Calculated properties

At the DFT (PBEsol) level, Ge2MgPdRu (I-4m2, No. 119) shows a formation energy of -0.32 eV per atom.
According to rev-vdW-DF2, ordered InTe0.5Se0.5 (P3m1, No. 156) (P3m1 order with 17% unlike pairs) has a formation energy of -0.37 eV per atom.
At the HSE06 hybrid DFT level, PbVO2H (P4/mmm) shows a formation energy of -1.41 eV per atom.
At the PET-OMAD-S (machine-learned potential) level, AsS2SnY4 (P2/m, No. 10) shows a formation energy of -1.65 eV per atom.
According to DFT (PBEsol), ordered Ba2Cu2Te0.5S0.5Se2 (P-1, No. 2) has a formation energy of -1.12 eV per atom.
At the DFT-LDA level, Rh3W (P63/mmc, No. 194) shows a formation energy of -0.30 eV per atom.
According to DFT-LDA, HfMoNbS6 (R3, No. 146) (remark: not the ground state; doubtful) has a formation energy of -1.19 eV per atom.
According to rev-vdW-DF2, F6HgMn (C2/m, No. 12) has a formation energy of -2.03 eV per atom.
At the MACE-MPA-0 (machine-learned potential) level, CaCoNiSiGe (P4mm) shows a formation energy of -0.57 eV per atom.
According to r2SCAN meta-GGA, Rh4Ir (R-3m) has a formation energy of -0.01 eV per atom.
At the r2SCAN meta-GGA level, Fe3Ge4MnY2 (C222, No. 21) (remark: doubtful: it includes the strain energy of another functional's geometry) shows a formation energy of -0.44 eV per atom.
According to PET-MAD-S 1.6 (machine-learned potential), tin carbide (P63/mmc, No. 194) (remark: doubtful: it includes the strain energy of another functional's geometry) has a formation energy of 1.23 eV per atom.
At the PET-OMat-S (machine-learned potential) level, Ba2Bi2Sn (Cmc21, No. 36) shows a formation energy of -0.67 eV per atom.
At the r2SCAN meta-GGA level, ordered AlTa0.5Nb0.5O4 (Cm, No. 8) shows a formation energy of -3.20 eV per atom.
According to MACE-MPA-0 (machine-learned potential), Nb4B2PtSe (P-6m2) has a formation energy of -0.57 eV per atom.
At the RPA@r2SCAN level, Cu7Ni (I4/mmm, No. 139) shows a formation energy of -0.01 eV per atom.
According to AM05, IrMn8 (I4/mmm, No. 139) (remark: not the ground state; doubtful: it includes the strain energy of another functional's geometry) has a formation energy of -0.03 eV per atom.
According to HSE06 hybrid DFT, AuSnSb (P-43m) (remark: doubtful: it includes the strain energy of another functional's geometry) has a formation energy of 0.02 eV per atom.
According to vdW-DF-C09, Ti2Co3Al (P4/mmm) (remark: doubtful: it includes the strain energy of another functional's geometry) has a formation energy of -0.52 eV per atom.
According to DFT-LDA, BiMgPSn (I212121, No. 24) (remark: doubtful: it includes the strain energy of another functional's geometry) has a formation energy of -0.11 eV per atom.
At the RPA@PBEsol level, CMgNb2 (R3m, No. 160) (remark: doubtful: it includes the strain energy of another functional's geometry) shows a formation energy of -0.33 eV per atom.
At the rev-vdW-DF2 level, 1T-NbSe2 (P-3m1) shows a formation energy of -0.85 eV per atom.
At the AM05 level, CdCu2Se3SnTe (Amm2, No. 38) (remark: doubtful: it includes the strain energy of another functional's geometry) shows a formation energy of -0.21 eV per atom.
At the DFT (PBEsol) level, ordered CdSe0.4Te0.6 (Immm, No. 71) shows a formation energy of -0.33 eV per atom.
At the DFT (PBEsol) level, MgCdZn2O4 (I-4m2) shows a formation energy of -1.58 eV per atom.
According to DFT (PBEsol), gallium phosphate (P6222, No. 180) has a formation energy of -2.17 eV per atom. Measurements on GaPO4 (trigonal, P3121) find a formation enthalpy of -1413 kJ/mol.
According to r2SCAN meta-GGA, La3CuTiSe7 (P63) has a formation energy of -1.84 eV per atom.
According to MACE-MPA-0 (machine-learned potential), Ni3PtY4 (P4/mmm, No. 123) has a formation energy of -0.58 eV per atom.
At the MACE-MPA-0 (machine-learned potential) level, Cs2NbBr6 (C2/m) shows a formation energy of -1.53 eV per atom.
At the DFT (PBEsol) level, MgCu2-type Al2Pu (remark: not the ground state) shows a formation energy of -0.44 eV per atom. Measurements on Al2Pu (Fd-3m) find a formation enthalpy of -141.9 kJ/mol.
At the HSE06 hybrid DFT level, ordered In0.5Al1.5NSb (Cmm2, No. 35) (remark: doubtful: it includes the strain energy of another functional's geometry) shows a formation energy of -0.33 eV per atom.
At the DFT (PBEsol) level, AuP2Pb4 (C2/m, No. 12) shows a formation energy of 0.12 eV per atom.